Calculated properties

PBEsol ΔSCF on r²SCAN+rVV10 geometries gives a surface Hf atom (bonded to 6 O; 0.9 Å below the adsorbate-free surface's top heavy atom) beside reacted SiH3(NiPr2) (split into C6H16NSi (on Hf and O) and H (on Hf)) on bare monoclinic HfO2(001) (coverage 0.95 per nm²) (remark: its lab check passed, but had no case like this; the surface is metastable, as it has a lower form; its calibration, in a metal, may not carry over; other products may be lower; less sure for a transition metal in a compound) a Hf 4f7/2 binding energy (referenced to the vacuum level of the adsorbate-free surface, calibrated to one measured line) of 21.71 eV.